We ran r²SCAN on KSbP2S6 (P21, No. 4) and found that its bulk modulus is 15 GPa.
We ran r2SCAN+U on Mg14NiVO16 (P4/mmm) and found that its ∂Eg/∂p is 3.6 meV/GPa, its calculated band gap volume deformation potential is -0.62 eV, its d ln μ/d ln V of the magnetic moment μ is 0.06 and its incompressibility K is 171 GPa.
We ran r2SCAN+U on Na3Ag3CuCl8 (C2/m, No. 12) and found that its average QTAIM atomic volume of Na is 9.2 Å^3, its average QTAIM atomic volume of Ag is 19.9 Å^3, its average QTAIM atomic volume of Cu is 11.1 Å^3 and its average QTAIM atomic volume of Cl is 29.4 Å^3.
We ran r2SCAN+rVV10 on Rb4KH5 (Immm, No. 71) and found that its Rb 4p orbital occupancy per atom is 6.0, its VBM-referenced center of mass of the occupied Rb 4p partial DOS is -10.45 eV, its K 3p orbital occupancy per atom is 6.0, its VBM-referenced center of mass of the occupied K 3p partial DOS is -13.19 eV, its H 1s orbital occupancy per atom is 1.6 and its VBM-referenced center of mass of the occupied H 1s partial DOS is -0.48 eV.
We ran r2SCAN+U on MnV2O5 (Cmcm, No. 63) and found that its net magnetic moment μ is 0.00 μ_B/atom.
We ran r²SCAN on NbCo (Cmcm, No. 63) and found that its average QTAIM atomic volume of Nb is 14.1 Å^3 and its average QTAIM atomic volume of Co is 14.7 Å^3.
When RbAuPuS3 (Cmcm, No. 63) is calculated with r2SCAN+rVV10, the net magnetic moment μ is 0.00 μ_B/atom.
When Fr2KInAs2 (Ibam) is calculated with r2SCAN+rVV10, the atomic volume is 36.8 Å3/atom.
We ran r2SCAN+rVV10 on NpP2S6 (P42/m, No. 84) and found that its convex hull distance ΔE_hull is 10 meV per atom, its crystal binding energy relative to isolated atoms is 4.20 eV atom⁻¹, its ρ_calc is 3.60 g cm⁻³ and its formation energy E_f calculated with spin–orbit coupling (SOC) is -0.813 eV atom⁻¹.
We ran r²SCAN on Au5Sn (Cmmm, No. 65) and found that its DOS at EF with SOC is 0.29 per eV per atom.
When C6H12CaMnO12 (C2/c) is calculated with r2SCAN+U+rVV10, the EFG tensor eigenvalue Vzz for Ca is -1.55 ×10²¹ V/m², the Ca-site field-gradient asymmetry parameter is 0.60, the magnitude of the Ca quadrupole coupling constant is 1.53 MHz, the highest zero-field quadrupole resonance frequency of the Ca nuclei is 0.316 MHz, the EFG tensor eigenvalue Vzz for Mn is -2.91 ×10²¹ V/m² and the Mn-site field-gradient asymmetry parameter is 0.84.
When Rb2PuTa2O7 (I4/mmm) is calculated with r2SCAN+U, the ε″ (interband, 3 eV) is 0.41 and the ε″ (interband, 5 eV) is 0.66.
When Sc4CTe2S (P2/m, No. 10) is calculated with r²SCAN, the scandium 3d density of states at the Fermi energy per eV per scandium atom is 0.67, the carbon 2p density of states at the Fermi energy per eV per carbon atom is 0.057, the tellurium 5s density of states at the Fermi energy per eV per tellurium atom is 0.004, the tellurium 5p density of states at the Fermi energy per eV per tellurium atom is 0.088 and the sulfur 3p density of states at the Fermi energy per eV per sulfur atom is 0.035.
When FeNiPd6 (P4/mmm, No. 123) is calculated with r²SCAN, the EFG tensor eigenvalue Vzz for Fe is -1.16 ×10²¹ V/m², the Fe-site field-gradient asymmetry parameter is 0.00, the EFG tensor eigenvalue Vzz for Ni is 9.17 ×10²¹ V/m², the Ni-site field-gradient asymmetry parameter is 0.00, the magnitude of the Ni quadrupole coupling constant is 35.9 MHz and the highest zero-field quadrupole resonance frequency of the Ni nuclei is 18.0 MHz.
When C18H32CdN6O6S2 (P-1) is calculated with r2SCAN + SOC, the hole-band spin splitting is 0.00 meV, the spin-splitting coefficient αVB is 0.00 eV Å, the conduction-electron spin splitting is 0.00 meV and the CB spin-splitting coefficient α is 0.00 eV Å.
We ran r²SCAN on Fe2NiZnN (Cmmm, No. 65) and found that its elastic tensor component C44 is 65.4 GPa, its elastic tensor component C55 is 58.3 GPa and its elastic tensor component C66 is 92.5 GPa.